{"formula": "Rb2CaCl2I2", "sg": "I4/mmm", "xc": "GGA-PBEsol", "E_f [eV/atom]": -2.01}
{"formula": "Nb5BSi3", "sg": "P63/mcm", "case": "Ga substituting for B, 1 in 4", "xc": "PET-MAD-S 1.6 (machine-learned potential)", "substitutional energy [eV]": 1.80}
{"formula": "monoclinic Ag2Ga4As2Se3S", "sg": "C2", "xc": "GGA-PBEsol", "B0 [GPa]": 64}
{"formula": "orthorhombic KTl2Br3", "sg": "Immm", "xc": "HSE", "V/N [Å3/atom]": 38.1}
{"formula": "orthorhombic SrLaAgS2Te", "sg": "Cmcm", "case": "neutral S on the Ag site (S_Ag), 36-atom cell, chemical potentials of the pure elements", "xc": "r2SCAN+rVV10", "E_f [eV]": 1.45}
{"formula": "tetragonal WCr8 (110)", "sg": "I4/mmm", "case": "12.1 Å thick", "xc": "r²SCAN", "density of states within about 0.2 eV of the Fermi energy [states/eV per atom]": 0.836}
{"formula": "monoclinic ZnTiNb2O8", "sg": "P2", "case": "Al replacing Zn (Al_Zn), 1 of 4 replaced", "xc": "GGA-PBEsol", "computed largest gap near EF [eV]": 2.665, "computed energy gap between occupied and unoccupied states [eV]": 0.000}
{"formula": "Sc4Pd2Ag", "sg": "R-3m", "case": "(0001) surface, 14.8 Å film", "xc": "r2SCAN+rVV10", "density of states within about 0.2 eV of the Fermi energy [states/eV per atom]": 0.866}
{"formula": "cubic Ti2CrIr (110)", "sg": "Fm-3m", "case": "6.4 Å thick", "xc": "r2SCAN+rVV10", "net magnetization [μB/atom]": 0.64}
{"formula": "tetragonal CsRbPdH4", "sg": "P-4n2", "xc": "mBEEF", "E_f [eV/atom]": -0.38}
{"formula": "tetragonal TiNb2", "sg": "I4/mmm", "case": "Zr replacing Ti (Zr_Ti), 1 of 9 replaced", "xc": "r²SCAN", "lattice parameter along the a axis [angstrom]": 3.321, "c-axis length [angstrom]": 9.758, "average distance from the dopant site to its 14 nearest neighbors [angstrom]": 3.114, "lattice volume change on a per-atom basis [%]": 1.339}
{"formula": "CuAl2O4", "sg": "Fd-3m", "case": "neutral Cu vacancy, 28-atom cell", "xc": "N12", "remark": "doubtful: the run may have ended in a false, metastable or unconverged electronic or spin state", "density of states within about 0.4 eV of the Fermi energy [states/eV per atom]": 0.521, "spin polarisation in the vicinity of the Fermi level [%]": -46.34, "total magnetization of the cell [μB]": 3.934, "maximum local spin moment [μB]": 0.693}